{"formula": "(100)-oriented Sr2NbO4 surface", "sg": "I4/mmm, no. 139", "case": "film thickness 4.0 Å", "xc": "HSEsol", "work function [eV]": 2.3}
{"formula": "Mn3Cu4Ge2", "case": "(10-10)-oriented film, approximately 12 Å thick, indexed in the unit cell of the ordered structure", "xc": "HSE", "work function [eV]": 4.3}
{"formula": "(100)-oriented LaRhNiSi2 surface", "sg": "P4/nmm, no. 129", "case": "film thickness 8.2 Å", "xc": "HSE", "work function [eV]": 4.0}
{"formula": "(100)-oriented ZnAl surface", "sg": "P4/nmm, no. 129", "case": "film thickness 4.2 Å", "xc": "DFT-LDA", "work function [eV]": 4.4}
{"formula": "(110)-oriented MnGaB surface", "sg": "Cmmm, no. 65", "case": "film thickness 11.1 Å", "xc": "r²SCAN", "work function [eV]": 4.5}
{"formula": "(110)-oriented PdCuZnAl surface", "sg": "P4mm, no. 99", "case": "film thickness 12.9 Å", "xc": "r²SCAN+D3(BJ)", "work function [eV]": 4.8}
{"formula": "(0001)-oriented WCuAl surface", "sg": "P3112, no. 151", "case": "film thickness 6.4 Å", "xc": "r²SCAN+SOC", "work function [eV]": 4.6}
{"formula": "HfTiB4", "sg": "I-4m2", "case": "(100) surface, 9.5 Å film", "xc": "r²SCAN", "work function [eV]": 4.7}
{"formula": "(110)-oriented MgRuRhSi surface", "sg": "F-43m, no. 216", "case": "film thickness 10.5 Å", "xc": "GGA-PBEsol", "work function [eV]": 4.4}
{"formula": "LaAuGe", "case": "(11-20) film, about 9 Å thick (on the ordered crystal's own axes)", "xc": "HISS", "work function [eV]": 3.6}
{"formula": "(110)-oriented ytterbium hexaboride surface", "sg": "Pm-3m, no. 221", "case": "film thickness 14.5 Å", "xc": "GGA-PBEsol", "work function [eV]": 5.2, "observed": "YbB6 (Pm-3m): work function 3.1 eV (thermionic emission)"}
{"formula": "(100)-oriented Ta2Mo surface", "sg": "C2/m, no. 12", "case": "film thickness 8.0 Å", "xc": "r²SCAN", "work function [eV]": 3.9}
{"formula": "(11-20)-oriented ordered ZrSb0.5P0.5 surface", "sg": "P63/mmc, no. 194", "case": "film thickness 7.6 Å", "xc": "GGA-PBEsol", "work function [eV]": 4.0}
{"formula": "(100)-oriented Ag5Cu3 surface", "sg": "I4mm, no. 107", "case": "film thickness 7.9 Å", "xc": "HSE", "work function [eV]": 4.0}
{"formula": "(010)-oriented Ca4AuSnN2 surface", "sg": "Amm2, no. 38", "case": "film thickness 8.7 Å", "xc": "optB88-vdW", "work function [eV]": 3.1}
{"formula": "(100)-oriented ScIrGa surface", "sg": "Pnma, no. 62", "case": "film thickness 6.3 Å", "xc": "HISS", "work function [eV]": 3.1}
{"formula": "Y3Co2", "sg": "P-3m1", "case": "(10-11) surface, 9.8 Å film", "xc": "MS-B86bl", "work function [eV]": 2.8}
{"formula": "(11-20)-oriented CaLaPt4In2 surface", "sg": "P-6m2, no. 187", "case": "film thickness 11.5 Å", "xc": "r²SCAN", "work function [eV]": 3.7}
{"formula": "CoC4N2H8O4", "sg": "C2/m, no. 12", "case": "atomically thin sheet, 2-layer", "xc": "rVV10", "remark": "doubtful: the run may have ended in a false, metastable or unconverged electronic or spin state", "work function [eV]": 4.7}
{"formula": "(100)-oriented NaPrTiO4 surface", "sg": "P4/nmm, no. 129", "case": "film thickness 7.4 Å", "xc": "GGA-PBEsol", "work function [eV]": 2.5}
{"formula": "NbMo3S8", "sg": "Cm, no. 8", "case": "atomically thin sheet, 2-layer", "xc": "r²SCAN+D3(BJ)", "work function [eV]": 6.1}
{"formula": "ordered Ta0.8Nb0.2C", "case": "(001)-oriented film, around 9 angstroms thick, outermost tantalum swapped out for vanadium", "xc": "GGA-PBEsol", "work function [eV]": 4.2}
{"formula": "AuAg4", "sg": "R-3m", "case": "(10-11) surface, 4.9 Å film", "xc": "GGA-PBEsol", "work function [eV]": 4.6}
{"formula": "(100)-oriented LaRhPdSi2 surface", "sg": "I-4m2, no. 119", "case": "film thickness 6.2 Å", "xc": "GGA-PBEsol", "work function [eV]": 3.9}